| compound | space group | functional | magnetic moment per atom [μB per atom] |
|---|---|---|---|
| FeLaSi3 | I4mm | r²SCAN | 0.00 |
| W2Sn3O9 | P2_1/c | r²SCAN | 0.00 |